Simulation summary

a single Mg adatom on Si(100)-(2×1), with one Cl on each dimer atom by r2SCAN+rVV10 (remark: the adatom is metastable, as it's lower once it enters or rearranges the surface; may depend on the cell and k-mesh) -> distance to the nearest Cl atom (at its lowest site) 2.61 Å, height above the clean surface's outermost atom (at its lowest site) -0.79 Å, Bader charge (at its lowest site) 1.57 e, magnitude of its Hirshfeld spin moment (at its lowest site) 0.21 μB